{"formula": "Ca2PdAl3", "sg": "Cm", "case": "neutral Pd vacancy", "xc": "r2SCAN", "change of the net moment by a vacancy [μB]": 0.00}
{"formula": "cubic Nb8O24Sr5", "sg": "Pm-3m, No. 221", "case": "neutral O-site vacancy (VO)", "xc": "r2SCAN", "change of the net moment by a vacancy [μB]": 0.50}
{"formula": "tetragonal CaGeO3", "sg": "I41/a, No. 88", "case": "neutral O-site vacancy (VO)", "xc": "r2SCAN", "change of the net moment by a vacancy [μB]": 0.00}
{"formula": "PbSb2O6-type CaSb2O6", "sg": "P-31m", "case": "neutral Ca vacancy", "xc": "r2SCAN", "change of the net moment by a vacancy [μB]": 2}
{"formula": "triclinic B2Cd2O5", "sg": "P-1, No. 2", "case": "neutral Cd-site vacancy (VCd)", "xc": "r2SCAN", "change of the net moment by a vacancy [μB]": 2}
{"formula": "monoclinic AgInSe3Zn", "sg": "Cm, No. 8", "case": "neutral Zn-site vacancy (VZn)", "xc": "r2SCAN", "change of the net moment by a vacancy [μB]": 0.07}
{"formula": "Ti2Nb2GaC3", "sg": "P63/mmc", "case": "neutral C vacancy", "xc": "r2SCAN", "change of the net moment by a vacancy [μB]": 0.00}
{"formula": "monoclinic Ag2O6TeZn2", "sg": "C2/m, No. 12", "case": "neutral O-site vacancy (VO)", "xc": "r2SCAN", "change of the net moment by a vacancy [μB]": 0.00}
{"formula": "rhombohedral Ag8Te6Zr", "sg": "R-3, No. 148", "case": "neutral Ag-site vacancy (VAg)", "xc": "r²SCAN+rVV10", "change of the net moment by a vacancy [μB]": 0.00}
{"formula": "Mg2Ag5Cd5", "sg": "C2/m", "case": "neutral Mg vacancy", "xc": "r2SCAN", "change of the net moment by a vacancy [μB]": 0.00}
{"formula": "Ca2BN", "sg": "C2/m", "case": "neutral N vacancy", "xc": "r2SCAN", "change of the net moment by a vacancy [μB]": 0.00}
{"formula": "monoclinic LaSc3Se6", "sg": "P21/m, No. 11", "case": "neutral Se-site vacancy (VSe)", "xc": "r2SCAN", "change of the net moment by a vacancy [μB]": 0.00}
{"formula": "monoclinic FeKO4P", "sg": "P21/c, No. 14", "case": "neutral O-site vacancy (VO)", "xc": "r²SCAN+U", "change of the net moment by a vacancy [μB]": 0.00}
{"formula": "tetragonal AgCuGaInTe4", "sg": "I-4, No. 82", "case": "neutral Te-site vacancy (VTe)", "xc": "r²SCAN+rVV10", "change of the net moment by a vacancy [μB]": 0.00}
{"formula": "orthorhombic Ca2Pt4Zn3", "sg": "Cmce, No. 64", "case": "neutral Zn-site vacancy (VZn)", "xc": "r2SCAN", "change of the net moment by a vacancy [μB]": 0.00}
{"formula": "Mg2CdZn2Se5", "sg": "Imm2", "case": "neutral Cd vacancy", "xc": "r²SCAN+rVV10", "change of the net moment by a vacancy [μB]": 1.66}
{"formula": "Bi3SbSe6", "sg": "P21/m", "case": "neutral Se vacancy", "xc": "r²SCAN+rVV10", "change of the net moment by a vacancy [μB]": 0.00}
{"formula": "monoclinic IrO4Sc", "sg": "P2/c, No. 13", "case": "neutral O-site vacancy (VO)", "xc": "r2SCAN", "change of the net moment by a vacancy [μB]": 0.65}
{"formula": "PtAuAsS2", "sg": "Cmc21", "case": "neutral S vacancy", "xc": "r2SCAN", "change of the net moment by a vacancy [μB]": 0.00}
{"formula": "trigonal Nb2O6Ti", "sg": "P321, No. 150", "case": "neutral O-site vacancy (VO)", "xc": "r2SCAN", "change of the net moment by a vacancy [μB]": -4.07}
{"formula": "chalcopyrite AgGaSe2", "case": "neutral Se-site vacancy (VSe)", "xc": "HSE06", "change of the net moment by a vacancy [μB]": 0.00}
{"formula": "monoclinic K4Na2O15Si6", "sg": "C2/c, No. 15", "case": "neutral O-site vacancy (VO)", "xc": "r2SCAN", "change of the net moment by a vacancy [μB]": 0.00}
{"formula": "monoclinic CuPtSr2", "sg": "P21/m, No. 11", "case": "neutral Cu-site vacancy (VCu)", "xc": "r2SCAN", "change of the net moment by a vacancy [μB]": 0.00}
{"formula": "orthorhombic Ca3O7Ti2", "sg": "Cmc21, No. 36", "case": "neutral O-site vacancy (VO)", "xc": "r2SCAN", "change of the net moment by a vacancy [μB]": 0.00}